First-principles data

## amorphous InGaZnO4, O atom (bonded to 2 In and 1 Ga; 3.17 Å from the defect) at interstitial H (charge -1; as a hydroxyl; nearest metals Ga at 2.5 Å, Ga at 2.5 Å, Zn at 2.6 Å, Zn at 3.0 Å and In at 3.3 Å)
DFT (r2SCAN) results
remark: not checked against measurements; a learned potential made the glass; it may ionize in a larger cell; metals trap two of the electrons, and in HSE06 such forms are almost never as stable as charge +1; includes a lasting rearrangement of the glass; without the cell's charged background, about 0.2 eV higher per unit of positive charge; with the core hole its sign may differ
O 1s XPS binding energy shift (initial-state approximation) referenced to the mean of all O sites in the defect-free film: -0.15 eV
initial-state ΔBE(O 1s) vs. the same atom without the defect: -0.09 eV